First-principles data

1. ZnHgSTe [R3m]: PBE (remark: doubtful) c44 15.53 GPa, polycrystalline Poisson's ratio ν (Hill average) 0.325, longitudinal sound velocity vl (polycrystalline) 3.359 km s⁻¹, transverse sound velocity vt of the polycrystalline aggregate 1.709 km s⁻¹, θD from elastic constants 186.8 K
2. ScLuAl2O6 [P2_1/c, #14]: SevenNet-0 (machine-learned potential) ΔHf -3.2 eV/atom